Simulation summary

## (101)-oriented Zr2La2O5Te2 surface (space group I4/mmm), 8.1 Å thick film
HISS results
calculated band gap: 1.9 eV

## ReRa2AgS5O (space group I4mm)
OFR2 results
calculated band gap: 0.0 eV